DFT results

Crystal	Space group	Method	ρ [g/cm^3]	Mean distance to the closest neighbouring atom [Å]	Unit cell dimension a [Å]	c-axis length [Å]	Mean bond length between the Cs site and its 12 nearest neighbours [Å]
Br₅Cs₂IMo	I4mm, tetragonal	r²SCAN	4.387	2.869	7.722	11.28	3.907